Calculated properties

orthorhombic CrFeSi in No. 65 by r²SCAN → average QTAIM atomic volume of Cr 10.2 Å^3, average QTAIM atomic volume of Fe 11.3 Å^3, average QTAIM atomic volume of Si 11.6 Å^3
monoclinic C₁₄H₁₂N₂O₅S in No. 4 by r2SCAN+rVV10 → average QTAIM atomic volume of C 10.2 Å^3, average QTAIM atomic volume of H 5.9 Å^3, average QTAIM atomic volume of O 16.1 Å^3, average QTAIM atomic volume of N 10.2 Å^3, average QTAIM atomic volume of S 5.7 Å^3
FeCo5 in P-3m1 by r²SCAN → average QTAIM atomic volume of Fe 10.7 Å^3, average QTAIM atomic volume of Co 11.2 Å^3
monoclinic Ca₂PdPt₂ in No. 15 by r²SCAN → average QTAIM atomic volume of Ca 13.4 Å^3, average QTAIM atomic volume of Pd 24.0 Å^3, average QTAIM atomic volume of Pt 26.5 Å^3
C8H20I4N2Pb in P21/c by r2SCAN+rVV10 → average QTAIM atomic volume of N 12.3 Å^3, average QTAIM atomic volume of H 6.4 Å^3, average QTAIM atomic volume of Pb 26.3 Å^3, average QTAIM atomic volume of C 7.9 Å^3, average QTAIM atomic volume of I 52.5 Å^3
hexagonal LaIr₃Ga₂ in No. 191 by r²SCAN → average QTAIM atomic volume of La 20.4 Å^3, average QTAIM atomic volume of Ir 20.7 Å^3, average QTAIM atomic volume of Ga 11.7 Å^3
tetragonal DyMn₂Ge₂ in No. 139 by r²SCAN → average QTAIM atomic volume of Dy 17.4 Å^3, average QTAIM atomic volume of Mn 14.0 Å^3, average QTAIM atomic volume of Ge 22.3 Å^3
tetragonal La₂Pd₃GaAs₄ in No. 115 by r²SCAN → average QTAIM atomic volume of La 22.2 Å^3, average QTAIM atomic volume of Pd 19.2 Å^3, average QTAIM atomic volume of Ga 17.0 Å^3, average QTAIM atomic volume of As 20.7 Å^3
tetragonal LaMgRhGe₂ in No. 119 by r²SCAN → average QTAIM atomic volume of La 22.2 Å^3, average QTAIM atomic volume of Mg 5.8 Å^3, average QTAIM atomic volume of Rh 23.7 Å^3, average QTAIM atomic volume of Ge 23.7 Å^3
tetragonal CdZnS₂ in No. 115 by r²SCAN → average QTAIM atomic volume of Cd 20.1 Å^3, average QTAIM atomic volume of Zn 13.6 Å^3, average QTAIM atomic volume of S 27.8 Å^3
cubic Sc₁₂Cu₆In in No. 204 by r²SCAN → average QTAIM atomic volume of Sc 14.8 Å^3, average QTAIM atomic volume of Cu 25.6 Å^3, average QTAIM atomic volume of In 43.1 Å^3
orthorhombic V₂MoGe₆ in No. 21 by r²SCAN → average QTAIM atomic volume of V 10.7 Å^3, average QTAIM atomic volume of Mo 15.3 Å^3, average QTAIM atomic volume of Ge 16.0 Å^3
Mg2FeAsO6 in R3 by r2SCAN+U → average QTAIM atomic volume of Mg 4.6 Å^3, average QTAIM atomic volume of Fe 7.8 Å^3, average QTAIM atomic volume of As 6.0 Å^3, average QTAIM atomic volume of O 12.5 Å^3
orthorhombic La₄PdSi₃ in No. 25 by r²SCAN → average QTAIM atomic volume of La 25.4 Å^3, average QTAIM atomic volume of Pd 27.7 Å^3, average QTAIM atomic volume of Si 26.7 Å^3
tetragonal HfTiZn in No. 129 by r²SCAN → average QTAIM atomic volume of Hf 18.3 Å^3, average QTAIM atomic volume of Ti 13.8 Å^3, average QTAIM atomic volume of Zn 20.0 Å^3
monoclinic RbTi₅Se₈ in No. 12 by r²SCAN → average QTAIM atomic volume of Rb 26.6 Å^3, average QTAIM atomic volume of Ti 10.4 Å^3, average QTAIM atomic volume of Se 29.1 Å^3
monoclinic PbHfGeO₅ in No. 15 by r²SCAN → average QTAIM atomic volume of Pb 21.5 Å^3, average QTAIM atomic volume of Hf 9.9 Å^3, average QTAIM atomic volume of Ge 7.9 Å^3, average QTAIM atomic volume of O 14.9 Å^3
tetragonal ZnO in No. 87 by r²SCAN → average QTAIM atomic volume of Zn 11.9 Å^3, average QTAIM atomic volume of O 15.0 Å^3
monoclinic Sc₅S₂ in No. 15 by r²SCAN → average QTAIM atomic volume of Sc 17.0 Å^3, average QTAIM atomic volume of S 26.1 Å^3
tetragonal BaSrRu₂Si₂ in No. 99 by r2SCAN+rVV10 → average QTAIM atomic volume of Ba 35.5 Å^3, average QTAIM atomic volume of Sr 29.5 Å^3, average QTAIM atomic volume of Ru 20.7 Å^3, average QTAIM atomic volume of Si 27.2 Å^3
hexagonal TbCo₆Ge₆ in No. 191 by r²SCAN → average QTAIM atomic volume of Tb 14.6 Å^3, average QTAIM atomic volume of Co 11.6 Å^3, average QTAIM atomic volume of Ge 15.0 Å^3
monoclinic MnTa₆C₃S₆ in No. 12 by r²SCAN → average QTAIM atomic volume of Mn 11.1 Å^3, average QTAIM atomic volume of Ta 11.6 Å^3, average QTAIM atomic volume of C 11.8 Å^3, average QTAIM atomic volume of S 22.6 Å^3
Na3Cr3TaSe8 in R-3m by r²SCAN → average QTAIM atomic volume of Na 9.6 Å^3, average QTAIM atomic volume of Cr 10.9 Å^3, average QTAIM atomic volume of Ta 13.8 Å^3, average QTAIM atomic volume of Se 32.2 Å^3
tetragonal SrCuAuSn₂ in No. 119 by r²SCAN → average QTAIM atomic volume of Sr 20.4 Å^3, average QTAIM atomic volume of Cu 18.4 Å^3, average QTAIM atomic volume of Au 27.2 Å^3, average QTAIM atomic volume of Sn 27.2 Å^3